DFT results

Formula	Space group	System	Method	Remark	Result
the reaction CCCCC* → CCC* + C2* on Si-terminated MnP-type RhSi(011) (axes b < a < c)	-	-	harmonic transition-state theory on optB88-vdW//rev-vdW-DF2	the same calculation in rev-vdW-DF2 missed its lab check on barriers; a much lower path may exist	log10 k_f(200 °C) in s⁻¹ -6.0; log10 k_f(300 °C) in s⁻¹ -2.7; log10 k_f(400 °C) in s⁻¹ -0.4; log10 of the reverse rate coefficient in s⁻¹ per surface site at 300 °C, for unit coverages of the reacting species 4.3
monoclinic HfO2	P2_1/c, no. 14	(Nb_Hf–V_O) defect complex, 4-fold Hf-coordinated O site, mean distance 2.20 Å, total magnetic moment 1 μB for q = 0 and 2 μB for q = -1	HISS	such barriers missed their lab check, and real ones can be far lower	classical barrier to electron trapping by the defect in charge state 0, from configuration-coordinate curves 0.10 eV; Marcus barrier height for electron trapping at the defect with charge 0 0.09 eV